Computed values

Q: What does mBEEF give for the (100) surface of YMnFeSi2 (space group I-4m2) (7.7 Å film)?
A: The net magnetization is 0.94 Bohr magnetons per atom.

Task: estimate the rVV10 result for Liᵢ (q = 0) in V₂WMoS₈ (space group P-6m2, #187) (36-atom cell, μi = μi(pure element)).
Answer: E_form -1.95 eV

Q: What does r²SCAN give for Cd4Hg6Se4TeS5 (space group Pm)?
A: The Cd₂Hg₃Se₂Te₃–Cd₂Hg₃Se₂S₃ mixing energy (R3m endmembers as reference) is 18.27 meV per atom.

Q: What does GGA-PBEsol give for Y₂ScIn₃Se₆ (space group C2/m, #12)?
A: The lowest zone-centre optic mode frequency (negative when imaginary) is 38.40 cm-1.

Task: estimate the GGA-PBEsol result for a (010) slab of Ga₂AlB₂P₅ (space group Cm, #8) (5.3 Å thin film).
Answer: specific surface energy 1.08 J m-2

Q: What does GGA-PBEsol give for Cu substituting for Fe (site 3 of 3) in Mn3Fe5 (space group R-3m) (20% Cu)?
A: The near-Fermi-level density of states (DOS, window half-width ≈ 0.4 eV) is 1.389 states/eV per atom, the spin polarization ratio near the Fermi energy is 2.45 %, the M_tot per cell is 3.212 Bohr magnetons and the largest local magnetic moment (spin contribution) is 1.572 Bohr magnetons.

Q: What does HSE06 give for a (10-10) film of AuBi (about 12 Å thick, with Sb for the outermost Bi)?
A: The theoretical bandgap is 0.00 eV.

Q: What does GGA-PBEsol give for a neutral Nb vacancy (site 1 of 2) in Nb3MoN4 (space group P-6m2) (32-atom cell)?
A: The near-Fermi-level density of states (DOS, window half-width ≈ 0.4 eV) is 0.393 states/eV per atom.

Task: estimate the HSE06 result for a (100) film of BaIn₃Bi (thickness t ≈ 7 Å).
Answer: work function φ 3.57 eV

Q: What does r²SCAN give for V_Sr (q = 0) (site 2 of 2) in Sr₃TiAl₂O₉ (space group P-3m1, #164) (45-atom cell, μi = μi(pure element))?
A: The E_form is 10.20 eV.

Q: What does r2SCAN+D3(BJ) give for V_Se (q = 0) (site 2 of 4) in TaSn₂S₂Se₄ (space group P3m1, #156) (36-site supercell)?
A: The mean radial displacement of the defect's first coordination shell (positive outward) is -0.017 Å and the maximum change in position of a host atom is 0.659 Å.

Task: estimate the r2SCAN+SOC result for a (100) slab of CsLi₂Sb (space group Pmmn, #59) (4.8 Å thin film).
Answer: valence band maximum below the vacuum level 2.75 eV